Calculated properties

r²SCAN predicts that Ta4CoNi (I422) has a calculated band gap Eg of 0.00 eV.